{"formula": "bare Mo(110) surface", "case": "reaction Mo(PhEt)2 → C16H19Mo* + H* (by C-H scission; Mo(PhEt)2 = bis(ethylbenzene)molybdenum) at a full inhibitor layer of butanethiol (bound by BuSH → C4H9S* + ½ H2; 5.9 per nm²), supercell area of 1.54 nm²", "xc": "optB88-vdW//r²SCAN+rVV10", "remark": "not checked against measurements; a structure isn't fully relaxed; from a constrained structure, not a true saddle; the inhibitors move aside, over an unknown barrier", "transition-state energy (relative to the separated reactants) [eV]": 4.12, "shift of the transition-state energy by the inhibitor (inhibited less uninhibited surface, each at its best site) [eV]": 6.98}
{"formula": "a-Si₃N₄ with an areal density of 4.3 per nm² for NH₂ and 4.3 per nm² for NH", "case": "reaction Mo(PhEt)2 → Mo(PhEt)* + PhEt (Mo(PhEt)2 = bis(ethylbenzene)molybdenum) at a full inhibitor layer of butanal (bound by butanal → C4H8O*; 0.9 per nm²), supercell area of 1.16 nm²", "xc": "r²SCAN+rVV10", "remark": "not checked against measurements; from a constrained structure, not a true saddle; its edge-sharing tetrahedra may be unusually reactive; one patch of a glass that a learned potential made; the slab has a lower form", "transition-state energy (relative to the separated reactants) [eV]": 0.37, "shift of the transition-state energy by the inhibitor (inhibited less uninhibited surface, each at its best site) [eV]": -0.43}